Calculated properties

## monoclinic C₁₂H₈CdN₈ in C2/c
r2SCAN+rVV10 results
shear modulus: 7.3 GPa
Young's modulus: 19.0 GPa
Poisson ratio: 0.31
density: 2.07 g/cm³
hydrostatic bulk modulus: 16.4 GPa
universal anisotropy index: 1.9

## tetragonal Zn₃GaO₄ in I4̄2m
r2SCAN results
formation energy: -1.57 eV/atom

## hexagonal molybdenum(IV) telluride in P6̄m2
r2SCAN+rVV10 results
electron effective mass: 0.63 m_e

## triclinic Cs₂Li₂GeO₄ in P1̄
r2SCAN results
distance to the next valence band: 0.01 eV

## orthorhombic Mn₂Co in Imma
r2SCAN results
mean Bader basin volume (Mn): 12.2 Å³
mean Bader basin volume (Co): 13.3 Å³

## rhombohedral CaBiO₃ in R3
GW (G0W0@r2SCAN) results
calculated band gap: 3.22 eV

## Sr2Pt3O8 in C2/m
HSE06 results
calculated band gap: 2.84 eV

## ScAgSn in F-43m
r2SCAN results
states at Fermi level with spin-orbit coupling: 0.13 per eV per atom

## orthorhombic LaYSe₃ in Pnma
r2SCAN+rVV10 results
elastic constant (C44): 38.2 GPa
elastic constant (C55): 37.6 GPa
elastic constant (C66): 47.4 GPa

## Ca2Cu4Ga3Si in P-4m2
r2SCAN results
elastic constant (C11): 137 GPa
elastic constant (C12): 33.1 GPa
elastic constant (C13): 70.2 GPa
elastic constant (C33): 129 GPa
elastic constant (C44): 31.2 GPa
elastic constant (C66): 30.1 GPa

## tetragonal VW₅Mo₄ in P4/mmm
r2SCAN results
mean Bader charge (V): 0.79 e
mean Bader charge (W): -0.20 e
mean Bader charge (Mo): 0.05 e

## orthorhombic Y₄Ge₂C in Cmce
r2SCAN results
resistivity times mean free path along worst axis: 434 ×10⁻¹⁶ Ω m²

## tetragonal K₂HgSnSe₄ in I4̄2m
r2SCAN+rVV10 results
nearest neighbours (Sn–Se): 2.55 Å
nearest neighbours (Hg–Se): 2.72 Å
nearest neighbours (K–Se): 3.37 Å

## monoclinic Sr₃BiP in P2₁/c
r2SCAN+rVV10 results
formation energy: -1.16 eV/atom

## cubic Hf₂MnRu in Fm3̄m
r2SCAN results
interband ε2 (0.5 eV): 45
interband ε2 (0.75 eV): 34
interband ε2 (1 eV): 27
interband ε2 (1.25 eV): 24
interband ε2 (1.5 eV): 21
interband ε2 (2 eV): 18

## monoclinic V₈Ga₂P in C2/m
r2SCAN results
states at the Fermi level per eV per atom of its element (V 3d): 0.90
states at the Fermi level per eV per atom of its element (Ga 4s): 0.022
states at the Fermi level per eV per atom of its element (Ga 4p): 0.11
states at the Fermi level per eV per atom of its element (P 3p): 0.051

## orthorhombic PbCuScSe₃ in Cmcm
HSE06 results
calculated least direct gap: 1.86 eV
calculated band gap with spin-orbit coupling: 1.22 eV
calculated least direct gap with spin-orbit coupling: 1.68 eV

## hexagonal Zr₃Cu₄Ge₂ in P6̄2m
r2SCAN results
absorption of a small sphere in water (400 to 700 nm): 13 μm²/μm³
absorption of a small sphere in water (700 to 1350 nm): 4.7 μm²/μm³

## rhombohedral SnP₂Se₃S₃ in R3
r2SCAN+rVV10 results
hole mass (in the ab plane): 0.57 m_e
hole mass (along c): 39 m_e

## trigonal NaScVBr₆ in P3̄1c
HSE06 results
calculated least direct gap: 3.23 eV

## trigonal CaVSbO₆ in P3̄1c
r2SCAN + spin-orbit coupling results
valence spin splitting: 0.00 meV
valence spin splitting coefficient α: 0.00 eV Å
conduction spin splitting: 0.00 meV
conduction spin splitting coefficient α: 0.00 eV Å

## orthorhombic KNaNbOF₅ in Pna2₁
r2SCAN results
mean Bader charge (K): 0.91 e
mean Bader charge (Na): 0.91 e
mean Bader charge (Nb): 3.00 e
mean Bader charge (O): -1.05 e
mean Bader charge (F): -0.75 e

## BaMg2Zn4Al in R-3m
r2SCAN results
quadrupole coupling size (Mg): 4.74 MHz
highest NQR line (Mg): 1.42 MHz
field gradient Vzz (Al): -1.88 ×10²¹ V/m²
field gradient's asymmetry (Al): 0.00
quadrupole coupling size (Al): 6.67 MHz
highest NQR line (Al): 2.00 MHz

## orthorhombic Ta₂Ni₃S₈ in Pbam
r2SCAN results
electrons per atom (filled shells, Ni 3d): 8.6
band centre from the valence band top (filled shells, Ni 3d): -1.96 eV
electrons per atom (filled shells, Ta 5d): 3.8
electrons per atom (filled shells, S 3p): 4.5
band centre from the valence band top (filled shells, S 3p): -3.28 eV